Simulation summary

r²SCAN+rVV10 predicts that Cs2NaTl3Cl6 (C2/m) has a shortest Na–Cl distance of 2.84 Å, a shortest Tl–Cl distance of 3.05 Å and a shortest Cs–Cl distance of 3.36 Å. DFT-r2SCAN predicts that cubic InPdCoSc (#216) has a net magnetization of 0.00 μ_B/atom. DFT-r2SCAN gives hexagonal Cu<sub>2</sub>Co<sub>3</sub>La (#191) a bulk modulus K of 115 GPa. r²SCAN+rVV10 gives orthorhombic K<sub>3</sub>AsSe<sub>4</sub> (#62) a single-crystal elastic constant C11 of 31.7 GPa, a single-crystal elastic constant C12 of 16.3 GPa, a single-crystal elastic constant C13 of 8.8 GPa, a single-crystal elastic constant C22 of 32.0 GPa, a single-crystal elastic constant C23 of 9.3 GPa and a single-crystal elastic constant C33 of 29.5 GPa.